CdMgBa10 (I4/mmm); MACE-MPA-0 (machine-learned potential) (remark: without LO-TO splitting); maximum zone-center phonon frequency (no LO-TO splitting): 145 1/cm
CuAuCa2 (Fm-3m); AM05 (remark: without LO-TO splitting); maximum zone-center phonon frequency (no LO-TO splitting): 210 1/cm